First-principles data

* NiPd2Te2 (Ibam): r2SCAN computed E$_g$ 0.0 eV
* MnNiP$_2$ (Pmc2$_1$), spin-unpolarized: r2SCAN computed E$_g$ 0.0 eV